{"formula": "zinc-blende AlP", "sg": "F-43m", "case": "(110) surface, 15.5 Å film", "xc": "r2SCAN+D3(BJ)", "VBM depth below vacuum [eV]": 6.01}
{"formula": "Al3As2GaP2", "sg": "Fmm2, no. 42", "xc": "PBEsol+D3(BJ)+SOC", "computed E_gap [eV]": 1.09}
{"formula": "orthorhombic BaI2", "sg": "Pnma", "case": "(001) surface, 5.3 Å film", "xc": "DFT (PBEsol)", "average nearest-neighbour interatomic distance [angstrom]": 3.425, "z_max − z_min of the slab's atomic positions [angstrom]": 3.434, "min. internuclear distance [angstrom]": 3.425}
{"formula": "S4TaW", "sg": "P-6m2, no. 187", "case": "neutral vacancy on the W sublattice, 24-atom simulation cell, with respect to the elemental phases", "xc": "PBE+rVV10L", "remark": "doubtful: it includes the strain energy of another functional's geometry", "E_form [eV]": 6.12}
{"formula": "(110) Heusler MnNi2Sn surface", "case": "thickness t = 4.3 Å", "xc": "DFT (PBE)", "net magnetic moment μ [μB per atom]": 1.14}
{"formula": "B3PAsSb", "sg": "P3m1", "case": "(11-20) surface, 6.8 Å film", "xc": "DFT-LDA", "average nearest-neighbour interatomic distance [angstrom]": 1.997, "z_max − z_min of the slab's atomic positions [angstrom]": 6.062, "min. internuclear distance [angstrom]": 1.887}
{"formula": "(100) PtRu3 surface", "sg": "Imm2, no. 44", "case": "thickness t = 6.8 Å", "xc": "r2SCAN meta-GGA", "DOS within ~0.2 eV of E_F [states/eV per atom]": 1.229}
{"formula": "(11-20) AlBN2 surface", "sg": "P3m1, no. 156", "case": "thickness t = 5.7 Å", "xc": "DFT (PBEsol)", "average nearest-neighbour interatomic distance [angstrom]": 1.548, "z_max − z_min of the slab's atomic positions [angstrom]": 4.666, "min. internuclear distance [angstrom]": 1.448}
{"formula": "MoSe4W", "sg": "Pmmn, no. 59", "case": "neutral Se antisite on the Mo site, periodic cell with 24 atoms", "xc": "r2SCAN+D3(BJ)", "average displacement of first-nearest-neighbor atoms away from the defect site [angstrom]": 0.098, "displacement d_max of the most displaced host atom [angstrom]": 0.162}
{"formula": "As2BGa", "sg": "P-4m2, no. 115", "case": "Si incorporated on the Ga sublattice, 25% Si doping", "xc": "r2SCAN meta-GGA", "computed widest gap in the density of states around E_F [eV]": 0.296, "computed HOMO-LUMO gap [eV]": 0.000}
{"formula": "PdNiGaAs", "sg": "Pmn21", "case": "(010) surface, 11.3 Å film", "xc": "r2SCAN meta-GGA", "DOS within ~0.2 eV of E_F [states/eV per atom]": 0.460}
{"formula": "S8Ti3Zr", "sg": "Cmmm, no. 65", "xc": "DFT (PBE)", "cell volume per atom [A^3/atom]": 20.7}